- amorphous In-Ga oxide (In:Ga = 2:1), O atom (neighbours In at 2.06 Å (which has 6 O), In at 2.11 Å (5 O), In at 2.13 Å (7 O)), defect-free, quenched sample 3, 1 eV broadening, energy scale calibrated to ZnO's measured peak: LAK with a full core hole on r²SCAN geometries (remark: such values missed their lab check; a learned potential made the glass) oxygen K-edge XAS onset (0.25 Mb cross-section threshold) 531.16 eV, center of gravity of the O K-edge absorption from 528 to 548 eV 538.47 eV, energy of the 1st of 2 peaks in the oxygen K-edge X-ray absorption spectrum 533.0 eV, energy of the 2nd of 2 maxima in the oxygen K-edge X-ray absorption spectrum 537.7 eV
- TaN (tantalum nitride) (P$\bar{6}$2m), zinc dopant on a nitrogen site, Δμ$_{i}$ ≤ 0 and vacancy E$_{f}$ ≥ 0 as the only bounds on the rich limits, no limits from other compounds: DFT-r2SCAN (remark: not checked against measurements; may not be converged with the cell's size) Zn impurity formation energy in the Ta-rich limit, referenced to bulk Zn 5.47 eV, Zn impurity formation energy in the N-rich limit, referenced to bulk Zn 8.17 eV
- Ir(111)/Pca2_1-Hf$_{0.5}$Zr$_{0.5}$O$_{2}$(111)/Ir(111) junction in short circuit, 6 cation planes thick, ordered alloy, fcc Ir strained to fit the film, abrupt single-domain model, polarization counted from cubic fluorite, with 1/2 H added for each outermost cation at its top interface, polarized away from the top interface: LDA on r²SCAN+rVV10 geometries (remark: not checked against measurements; includes any change in the interface's reconstruction) energy change from the stoichiometric interface, relative to H$_{2}$ at 0 K, uncorrected -0.54 eV per H added
- SiH$_{2}$CH$_{3}$ adsorbed on the Si-terminated (111) face of CoSi$_{2}$ after preadsorption of 3.6 CO species per nm², slab cell with a surface area of 1.12 nm²: rev-vdW-DF2 minimum bond length from adsorbed-species silicon to surface cobalt 2.26 Å, minimum Si(ads)-Si(surf) bond distance 2.50 Å, minimum bond length from adsorbed-species hydrogen to surface silicon 1.71 Å, C–H bond length in the adsorbate 1.10 Å, C–Si bond length in the adsorbate 1.88 Å, longest Si–H bond in the adsorbed species 1.67 Å
- cassiterite (tin dioxide), zinc dopant on a tin site, charge 0, spin 1, about C2v symmetry, nucleus: Sn with 6 O at 1.99 to 2.16 Å, 2.16 Å from the atom with the most spin, mean of 2 alike: r²SCAN on HSE06 geometries (remark: a lower, rearranged state exists) Voronoi spin population of the atom -0.007 electrons
- polar orthorhombic (Pca21) ZrO2 with Ga on 6.25% of the cation sites and compensating vacancies on 1.56% of the O sites, clamped to the polar phase's (111) plane at +1% biaxial strain, in its own lowest orientation, one quasi-random Zr30Ga2O63 cell: DFT-r2SCAN (remark: not checked against measurements) film energy relative to the polar orthorhombic phase (Pca2_1) film 0.0 meV per formula unit
- 4H-silicon carbide, defect pair of an aluminum dopant on a silicon site and a fluorine dopant on a carbon site, lowest-energy configuration for each charge state: DD-r²SCAN (remark: not checked against measurements) minimum principal component of the elastic dipole tensor, charge state +2, Fermi level at the valence band maximum (positive for expansion) 4.6 eV, intermediate principal value of the elastic dipole tensor (positive = expansive) for charge state +2, Fermi level at the VBM 9.6 eV, elastic dipole tensor, max. principal value (q = +2, E$_{F}$ at VBM, > 0 for expansion) 13.9 eV
- zinc-blende AlAs (F-43m), Al on As's site, net spin 2 μB at charge +2 and 3 μB at charge +1: DD-r²SCAN (remark: one charge is never the lowest (negative U)) configuration-coordinate difference ΔQ between the q = +2 and q = +1 equilibrium geometries 3.39 amu^½ Å, largest shift in atomic position between the relaxed +2 and +1 charge states 0.52 Å